Rb2CuAs (space group Cmcm), (110) surface / r²SCAN+rVV10 / surface energy σ 0.42 J/m2
AgSb2Se6 (space group P-31m), (2-1-12) surface / r²SCAN+rVV10 / surface energy σ 0.30 J/m2
Cs6PtGa4S10 (space group P-1), (110) surface / DFT (r2SCAN) / surface energy σ 0.16 J/m2
CsCl-type LuPd, (110) surface / r²SCAN+rVV10 / surface energy σ 1.43 J/m2
In3GaN4 (space group Pmn21), (120) surface / DFT (r2SCAN) / surface energy σ 1.60 J/m2
HfMnAs2 (space group P3m1), (11-20) surface / DFT (r2SCAN) / surface energy σ 0.89 J/m2
Ag2HfO3 (space group P6_3/mcm), (21-30) surface / DFT (r2SCAN) (remark: may be polar) / surface energy σ 0.91 J/m2
Ni(NO3)2 (space group R-3), (10-11) surface / r²SCAN+U+rVV10 / surface energy σ 0.12 J/m2